DFT results

Mg on Si's site next to Ti on Si's site in 4H-SiC (P63mc) (4H polytype, charge 0, spin 1, on the quasi-cubic site of Si and the quasi-cubic site of Si, about C1 symmetry, nucleus: C with 3 Si at 1.85 to 1.87 Å and 1 Mg at 2.14 Å, with the most spin) was studied in r2SCAN on HSE06 geometries (remark: the ground state is unsure), where its local spin population from Voronoi analysis equals 0.464 electrons.

A nearest-neighbor Mg_Hf–Nb_Hf pair in monoclinic HfO2 (P2_1/c, monoclinic) (charge 0, spin 1/2, about C1 symmetry, nucleus: Hf with 7 O at 2.03 to 2.23 Å, 2.17 Å from the atom with the most spin) was studied in r2SCAN on HSE06 geometries (remark: this charge is never the stable one), where its local spin population from Voronoi analysis equals -0.013 electrons.